Calculated properties

When a (100)-oriented surface of hafnium titanate (HfTiO4) in I-4m2 (3.9 Å thick film) is calculated with optB88-vdW, the ionisation energy is 7.5 eV.
We ran DFT-PBEsol on the v_Ir^{0} defect in A15 Nb3Ir (32-site supercell, μ_Ir at the Ir-rich limit) and found that its E_form is 5.3 eV.